Task: estimate the r2SCAN result for monoclinic K2TiBr4I2 (C2/m) (pressure: 3 GPa).
Answer: volume 30 Å3/atom

Task: estimate the PBEsol result for tetragonal BaLa2SnO6 (P4/mmm).
Answer: reflectance R at λ = 589 nm 5.971 %, n at 589 nm 1.563, extinction coefficient at 589 nm 0.282, n at 193 nm 2.064 and extinction coefficient at 193 nm 0.884

Q: What does OFR2 give for cubic ZnNi3S4 (P-43m)?
A: The electronic DOS in a window of about ±0.2 eV centered on the Fermi energy is 0.869 states/eV per atom.

Task: estimate the r2SCAN result for tetragonal Hf5Zn2Al (I4/mmm) (constrained to the Ti5Zn2Al lattice).
Answer: stiffness matrix element C33 262.6 GPa, stiffness matrix element C44 131.8 GPa, VRH Poisson's ratio 0.337, longitudinal wave velocity of the polycrystalline aggregate 4.785 km/s, transverse acoustic velocity v_T in polycrystalline form 2.373 km/s and θ_D^el 315.4 K

Q: What does r2SCAN give for tetragonal Na5CuN2 (I4/mmm) (+0.5% [001] uniaxial strain)?
A: The mean ε_trans is -0.064 %.

Task: estimate the r2SCAN result for tetragonal CrRhPd6 (P4/mmm) (-1% biaxial strain parallel to (110)) (remark: doubtful).
Answer: length of lattice vector a 5.477 Å, cell length c 3.897 Å, theoretical density 11.27 g cm⁻³, mean nearest-neighbour distance 2.727 Å, minimum distance from Pd to its nearest neighbors 2.718 Å and longest Pd–X distance (X = first-shell neighbor) 2.768 Å

Task: estimate the TM result for tetragonal TiAu2 (I4/mmm) (sheared by +3.6% between the [100] and [001] axes).
Answer: electronic DOS in a window of about ±0.2 eV centered on the Fermi energy 0.503 states/eV per atom, avg. Fermi velocity v_F 2.667 10⁵ m/s, spin polarisation in the vicinity of the Fermi level 40.96 %, maximum local spin moment 0.313 μB, strain-induced change in total energy 5.836 meV/atom and τ 3.157 GPa

Q: What does MACE-MPA-0 (machine-learned potential) give for CuScSeTe (R3m) (-3% uniaxial strain along [11-20])?
A: The strain-induced change in total energy is 2.614 meV/atom and the uniaxial stress σ (positive in tension) is -0.995 GPa.